Computed values

Formula, Space group, System, Method, Remark, Result
Zn2Sb2O7, C2/c, -, LDA, -, calculated direct band gap 1.764 eV
titanium tungsten ruthenium nitride (TiW2RuN2), Imm2, -, SevenNet-0 (machine-learned potential), without LO-TO splitting, maximum zone-center phonon frequency (no LO-TO splitting) 537 cm-1
In2Se5S, P1, -, HSE06+D3(BJ), -, calculated direct band gap 1.487 eV
tantalum vanadium carbide (TaVC2), Pmmn, -, PBEsol, -, ΔEf -0.56 eV per atom
NbMo4Pt2Al, P-4m2, -, vdW-DF-cx, doubtful: it includes the strain energy of another functional's geometry, ΔEf -0.22 eV per atom
iridium tungsten oxide (IrWO4), I4_1md, -, PBEsol, -, bulk modulus B0 276 GPa
LuGeS, P4/nmm, -, optB88-vdW, -, mean atomic volume 20.0 Å³/atom
calcium tin oxide (Ca6SnO8), Fm-3m, -, r2SCAN, -, directionally averaged hole effective mass (harmonic mean) 1.153 mₑ
HfPdGa, P-6m2, -, HSE06, -, ΔEf -0.77 eV per atom
ZnSc2GeN4, I-4, -, HSE06, -, a-axis lattice constant 4.685 angstrom; c lattice constant 9.368 angstrom; density 4.586 g cm⁻³; mean nearest-neighbour distance 1.955 angstrom
Au2AsPO8, C2, +1.2% uniaxial strain along [010], DD-RSH-CAM, -, calculated direct band gap 5.411 eV
In5P2As3, I-4m2, -, GFN1-xTB (tight binding), -, mean atomic volume 27.4 Å³/atom